Computed values

Q: What does r2SCAN50 give for SnW2S3Se3 (Cm) (-0.8% biaxial strain in the (001) plane)?
A: The theoretical band gap is 2.69 eV.

Task: estimate the SCAN+rVV10 result for Sn3Ge (Fm-3m).
Answer: theoretical band gap 0.00 eV

Task: estimate the WC result for AlInSTe (Pm) (-1% biaxial strain in the (001) plane).
Answer: theoretical band gap 0.50 eV

Task: estimate the SOGGA11 result for AlCuAuZr (F-43m).
Answer: theoretical band gap 0.00 eV

Task: estimate the DFT-PBEsol result for Mo3VSi4 (Pmmm).
Answer: theoretical band gap 0.00 eV

Task: estimate the DFT-HSE06 result for NiCuAg8 (Cmmm) (-1.5% biaxial strain in the (001) plane).
Answer: theoretical band gap 0.00 eV

Q: What does DFT-PBEsol give for RuNb3CN2 (Immm)?
A: The theoretical band gap is 0.00 eV.

Q: What does DFT-HSE06 give for CuLi4NI2 (Immm)?
A: The theoretical band gap is 2.48 eV.

Task: estimate the GW (G₀W₀@r2SCAN) result for tetragonal silicon(IV) sulfide.
Answer: theoretical band gap 4.71 eV

Q: What does ωB97X give for As2S2Se (R-3m)?
A: The theoretical band gap is 5.87 eV.
Measurements on As2S2Se (amorphous) find an optical gap of 1.79 eV (298 K, photon energy where absorption coefficient is about 8 cm-1, optical transmission).

Task: estimate the HISS result for AlGa6AsSb6 (Imm2).
Answer: theoretical band gap 1.34 eV

Task: estimate the DFT-HSE06 result for Cr3Si-type SnMo3 (-1% biaxial strain in the (001) plane).
Answer: theoretical band gap 0.00 eV